Relaxed structures from a DFT study of the etch step *Ga + *AsH + HCl(g) + H2O(g) → *Ga-Cl + *AsH-H + H2O(g) (HCl splitting its H-Cl bond over Ga and AsH, with H2O as the proton's relay) on GaAs(110), with one OH on each top Ga and one H on each top As

They can include metastable forms and reference structures, such as a clean host or a free molecule. Learned potentials proposed many of the starting structures, and made any amorphous part.

A slab (As30ClGa30H27O13), relaxed in r2SCAN+rVV10 with the first 42 atoms held:
101
Lattice="11.9803 0 0 0 11.2952 0 0 0 27.5" pbc="T T F"
H 0.693 4.458 6.005
H 4.683 4.457 6.003
H 8.671 4.458 6
H 0.688 10.106 6.002
H 4.677 10.106 6
H 8.676 10.107 6.001
O 3.862 4.509 6.504
O 7.853 4.507 6.505
O 11.853 4.505 6.507
O 3.858 10.156 6.504
O 7.857 10.155 6.505
O 11.848 10.156 6.504
H 2.028 2.266 6.864
H 6.022 2.264 6.863
H 10.014 2.266 6.864
H 2.027 7.912 6.863
H 6.022 7.912 6.863
H 10.016 7.911 6.863
Ga 0.007 5.607 7.942
Ga 4 5.609 7.94
Ga 7.993 5.608 7.94
Ga 0.006 11.257 7.94
Ga 3.999 11.257 7.94
Ga 7.994 11.256 7.94
As 2.003 1.36 8.065
As 5.997 1.359 8.065
As 9.991 1.36 8.066
As 2.004 7.007 8.065
As 5.997 7.007 8.065
As 9.991 7.006 8.065
Ga 1.995 2.848 10.015
Ga 5.989 2.847 10.014
Ga 9.982 2.848 10.015
As 0 4.254 9.992
As 3.993 4.253 9.988
As 7.986 4.253 9.988
Ga 1.995 8.495 10.015
Ga 5.989 8.495 10.014
Ga 9.983 8.493 10.014
As -0.001 9.901 9.988
As 3.993 9.901 9.988
As 7.987 9.9 9.988
Ga 3.999 0.012 11.981
Ga 11.968 0.007 11.989
As 1.994 1.413 11.996
As 5.996 1.417 11.985
As 9.976 1.416 11.998
Ga 0 5.635 12.008
Ga 3.987 5.657 11.99
Ga 7.997 5.661 11.98
As 1.99 7.068 11.988
As 5.991 7.062 11.997
As 9.993 7.066 11.998
Ga 7.988 11.281 12.006
Ga 5.99 2.898 13.922
Ga 1.984 8.542 13.933
Ga 2 2.829 13.988
Ga 9.988 2.822 13.997
As 0.003 4.239 14.02
As 3.978 4.267 13.997
As 8.007 4.254 13.967
Ga 5.984 8.459 14.002
Ga 9.988 8.465 14.002
As 4.008 9.902 13.974
As 7.983 9.873 14.018
As 11.958 9.913 13.994
As 2.02 1.331 15.943
As 6.019 1.44 15.86
As 1.984 7.094 15.869
Ga 4.07 0.006 15.974
As 9.995 1.33 15.961
Ga 7.995 5.556 16.027
As 5.976 6.946 15.954
As 10.001 6.96 15.957
Ga 7.957 11.273 16.033
Ga 0.064 5.605 16.073
Ga 3.907 5.625 16.05
Ga 0.023 11.221 16.07
H 2.045 2.241 17.14
H 6.025 2.309 17.087
H 9.981 2.256 17.147
H 6.017 7.865 17.145
H 10.003 7.884 17.147
H 1.975 7.989 17.077
O 7.939 4.291 17.329
O 4.262 10.17 17.427
O 0.216 4.526 17.509
O 3.366 4.645 17.477
O 0 10.076 17.467
O 7.55 10.199 17.454
H 5.182 10.182 17.73
H 1.149 4.486 17.77
H 3.969 3.996 17.857
H 8.243 10.152 18.118
H 0.69 10.309 18.106
H 8.292 4.578 18.176
H 3.167 10.44 18.51
O 2.424 10.802 19.097
H 3.149 0.881 19.365
Cl 3.915 1.988 19.532
H 2.45 10.3 19.918
